| Formula | Symmetry | Case | Functional | Remark | Result |
|---|---|---|---|---|---|
| Al0.83Sc0.17N (wurtzite), In content 2.08% of cation sites | - | stress-free, Al39Sc8InN48 SQS supercell, one configuration | r2SCAN+rVV10 | - | (Z*_11 + Z*_22)/2 of N, mean, with axis 3 along c -2.65 e; mean Born dynamical charge of N along [0001] or [001] (c axis) -2.80 e |
| Br-atom loss from the weakly bound gas-phase complex NH2Br⁻ to give NH2⁻ | - | - | ωB97M-V//ωB97X-D3(BJ) | not checked against measurements | D(0 K) 2.96 eV |
| a-InGaZnO (In:Ga:Zn = 3:1:2) | - | In atom (bonded to 5 O at 2.07 to 2.21 Å), no defects, quench #1 | r²SCAN | such values missed their lab check, which had only other elements; a learned potential made the glass | quadrupole coupling constant C_Q of ¹¹⁵In -137 MHz; η_Q 0.77 |
| GaP | - | Ta at an interstitial site | r²SCAN | the spin is unsure; a lower state may be missing | unpaired-spin count for q = +4 1; unpaired-spin count for q = +3 0.0; unpaired-spin count for q = +2 3; unpaired-spin count for q = +1 2; unpaired-spin count for q = 0 1; unpaired-spin count for q = -1 0.0 |
| Mn at the Σ5 (310)[001] symmetric tilt grain boundary in bcc Mo | - | one solute atom per 0.78 nm² | PBEsol | only its sign in r2SCAN was checked against measurements | Rice-Wang ΔW_sep per solute, most favorable free-surface site on either side of the fracture (< 0 embrittling) -0.46 eV |
| a free-standing (101) film of 5 cation layers cut from tetragonal (P42/nmc) HfO2 | - | indexed on a 3.6 × 3.6 × 5.2 Å cell, bare | one-shot HSE06 on r2SCAN+rVV10 orbitals and geometries | not checked against measurements; it may have no barrier to the lower form; only metastable; the k-mesh can miss a band edge | E_vac − E_VBM averaged over both surfaces 7.91 eV; E_vac − E_CBM averaged over both faces 1.91 eV; calculated E_g (counting any surface states) 6.00 eV |
| single Cu atom on freestanding graphene with an alternating N/O-substituted divacancy of 4 rim atoms | - | - | rev-vdW-DF2 on r2SCAN+rVV10 geometries | not checked against measurements; leaving the opening costs more | E_b for penetration through the sheet, from the landing site 0.04 eV |
| methylated amorphous SiO2 (a model of SiOCH), with 2.8 Si-CH3 and 1.4 OH per nm² | - | reaction Si(nBu)(OH)3 → C4H11O3Si* + H* (by O-H scission, opening one of the surface's Si-O bonds; Si(nBu)(OH)3 = butyltrihydroxysilane), 1.45 nm² cell | rev-vdW-DF2//r2SCAN+rVV10 | not checked against measurements; one patch of a glass that a learned potential made; the slab may have a lower form | reaction energy to the adsorbed products, relative to the separated reactants -1.19 eV |
| InGaZnO4 in the amorphous state | - | In atom (neighbours O at 2.14, 2.17, 2.18, 2.22, 2.28 and 2.36 Å; nearest metal Zn at 3.12 Å; 5.7 Å from the defect) at an O vacancy (charge +1; the missing O was bonded to 3 In and 1 Ga; nearest metals In at 2.0 Å, In at 2.1 Å, In at 2.4 Å, Ga at 2.4 Å and Ga at 2.9 Å) | r²SCAN | a learned potential made the glass; this form is never the stable one in HSE06 | s-orbital spin population in the atom's PAW sphere 0.003 electrons; atomic p spin population (PAW sphere) 0.002 electrons; spin-up minus spin-down d occupation in the atom's PAW sphere 0.001 electrons |
| HF adsorbed on β-Si3N4(10-10) with 4.5 NH2 and 4.5 NH per nm² | - | coverage 0.76 per nm², intact | r2SCAN+rVV10 | - | F-H(ads)···N hydrogen bond length (shortest, H···N) 1.43 Å; largest adsorption-induced change in F-H bond length 0.124 Å |
| initially bare RuAl(110), after adsorbing 23.9 O per nm² | - | 1.00 nm² cell | r2SCAN+rVV10 | a rebuilt layer, which a real surface needn't reach; r2SCAN+rVV10's magnetism here may be an artefact | mean Bader charge of lifted surface Al bonded to 5 O from the added atoms, before modification 2.16 e; final mean Bader charge on lifted surface Al with 5 bonds to added O 2.59 e |
| intermediate of the gas-phase ligand exchange Ru(C2H5)Cp(CO)2 + Al(CH3)3 → Ru(CH3)Cp(CO)2 + Al(C2H5)(CH3)2 | - | singlet, both breaking and forming bonds present | PBE0-D3(BJ)//ωB97X-D3(BJ) | not checked against measurements | enthalpy at 298 K with respect to the infinitely separated reactants 104.9 kJ/mol |
| RhSi | Pnma, No. 62 | freestanding [010]-oriented nanowire, 1.06 nm in diameter,, modeled as a periodic Rh10Si10 cell of 20 atoms | PBEsol on rescaled r2SCAN geometries | not checked against measurements; partly reconstructed from the ideal cut | excess energy with respect to bulk at 0 K 0.797 eV atom⁻¹; excess energy per unit nominal surface area at 0 K 2.50 J m⁻² |
| gaseous Mo(PF3)5 | - | name: pentakis(trifluorophosphine)molybdenum | ωB97X-D3(BJ) | - | charge on the Mo atom from Hirshfeld population analysis (HPA) 0.01 e; least positive Hirshfeld charge on one trifluorophosphine ligand -0.06 e; most positive Hirshfeld charge on one trifluorophosphine ligand 0.01 e |
| BBr3 adsorbed on bare Cu(111) | - | coverage 1.14 per nm², reacted: split into BBr2 (on Cu) and Br (on Cu), 1 B-Br bond opened | rev-vdW-DF2 | the same calculation in r2SCAN+rVV10 missed its lab check; other products may be lower | E_ads for reactive adsorption from the gas phase (negative if exothermic) -1.40 eV |
| substitutional Au on the Ta site in amorphous Ta4N5 | - | site average | PBEsol on r2SCAN geometries | not checked against measurements; a learned potential made the glass | energy of substitution with Au and Ta chemical potentials taken from the bulk elements 3.18 eV |